First-principles data

- N on O's site near the interface of SiO2 on the polar faces of Al0.25Ga0.75N, 2.5 Å into the amorphous SiO2 from interface 2, the N face, (000-1), of Al0.25Ga0.75N against SiO2, at a site bonded to 2 Si: r2SCAN meta-GGA (remark: one site in one model; shallow levels aren't counted; includes a wider rearrangement of the stack) thermodynamically stable charge state for EF at the Al0.25Ga0.75N valence band maximum 2 e, charge state with the lowest formation energy for EF at the CBM of Al0.25Ga0.75N -1 e
- near-interface V_N–F defect in the Al2O3/Al0.25Ga0.75N(0001) stack, 1.5 Å from the Al2O3/Ga-face Al0.25Ga0.75N(0001) interface (interface 1), on the Al0.25Ga0.75N side: TASK (remark: one site in one model; shallow levels aren't counted) thermodynamically stable charge state for EF at the Al0.25Ga0.75N valence band maximum 2 e, charge state with the lowest formation energy for EF at the CBM of Al0.25Ga0.75N 0.00 e